Computed values

Calculations on TiSiN2O in Cc (at 4 GPa) with vdW-DF-C09 yield an electron effective mass of 2.20 m_e.
With PBE+U, we obtain for MgCd2ZnO4 in P3m1 (remark: doubtful: the gap is so narrow that the bands may be inverted) an electron effective mass of 0.11 m_e.
With GLLB-SC, we obtain for GeSiC2 in P63mc (lattice parameters set to TiSiC2 values) an electron effective mass of 0.35 m_e.
Calculations on Sn2GeSiO8 in Cmmm with GGA-PBEsol yield an electron effective mass of 0.23 m_e.
With BLYP, we obtain for Sr2HfSiO6 in P4/mmm (external pressure of 5 GPa) an electron effective mass of 0.41 m_e.
Calculations on Ca2ZnO2Cl2 in I4/mmm (external pressure of 15 GPa) with GGA-PBEsol yield an electron effective mass of 0.51 m_e.
Calculations on sinoite (Si2N2O) (external pressure of 20 GPa) with GGA-PBEsol yield an electron effective mass of 0.88 m_e.
Calculations on La2O2Se in P-3m1 (under biaxial strain of -0.5% in the (10-10) plane) with r²SCAN yield an electron effective mass of 0.89 m_e.
With GGA-PBEsol, we obtain for ScInGa2O6 in R3 an electron effective mass of 0.29 m_e.
Calculations on Al2ZrO5 in Cmcm (under biaxial strain of +2% in the (001) plane) with r²SCAN yield an electron effective mass of 1.47 m_e.
With GGA-PBE, we obtain for Mg2SSe in P4/mmm (uniaxial strain ∥ [110]: +1.5%) (remark: doubtful) an electron effective mass of 0.31 m_e.
Calculations on K2Li8TaNbO10 in P1 (+1.6% biaxial strain in the (010) plane) with optB86b-vdW (remark: doubtful) yield an electron effective mass of 5.19 m_e.